Au in #166, (0001) surface plane, 7.1 Å film; PBEsol; surface energy per unit area 0.95 J/m^2; vs measured: Au (fcc, Fm-3m): mean surface energy = 1.4 J/m²